DFT results

We ran r2SCAN+rVV10 on orthorhombic Ag2PbGeSe4 in I222 and found that its volume per atom is 24.8 Å^3/atom.